Simulation summary

BaAgScSeS2 (Cmcm) by HSE → calculated least direct gap 2.09 eV, calculated band gap with spin-orbit coupling 1.92 eV
Rb2Li2ZrS4 (C2/m) by r²SCAN → calculated least direct gap 1.70 eV
PrSbO4 (P2_1/c) by HSE (remark: 4f levels left out) → calculated least direct gap 4.98 eV, calculated band gap with spin-orbit coupling 4.97 eV, calculated least direct gap with spin-orbit coupling 4.97 eV
Ga2PoSe4 (I4/m) by HSE → calculated least direct gap 2.48 eV, calculated band gap with spin-orbit coupling 2.22 eV, calculated least direct gap with spin-orbit coupling 2.62 eV